DFT results

compound & system & theory & average distance between the defect C and its 3 neighbouring Si atoms in a supercell of 64 lattice sites sampled at a single k-point [Å] \\
\hline
c-silicon & point defect C$_{i}$, Cs-symmetric defect, net charge -1 & PBEsol at r2SCAN's lattice & 1.794 \\